Calculated properties

cubic tin(IV) bromide in P-43m by HSE06@PBE -> computed E_gap 3.1 eV
GaAl2PAs2 in I-4m2, +1% biaxial strain in the (001) plane by DFT (r2SCAN) -> computed E_gap 1.7 eV